SiMe3F adsorbed on Si(100)-(2×1), with one Cl on each dimer atom, molecularly adsorbed at 0.85 per nm²
functional: r2SCAN+rVV10
d_min(F_ads···Cl_surf), nonbonded: 3.20 Å